We ran PBEsol on HSE06 geometries on a substitutional S impurity neighboring a substitutional Te impurity in diamond cubic Si [Fd3̄m] (charge +1, spin 1/2, about Cs symmetry, nucleus: Te with 3 Si at 2.56 to 2.57 Å, part of the defect, 4.04 Å from the atom with the most spin) (remark: probably depends on the cell's size; sensitive to the k-mesh; the isotropic part lacks core polarization; in a test radical the isotropic part was over 25% off the all-electron value) and found that its Fermi contact hyperfine coupling of ¹²⁵Te is -653 MHz and its anisotropic ¹²⁵Te hyperfine constant b (A∥ = a + 2b) is -3.63 MHz.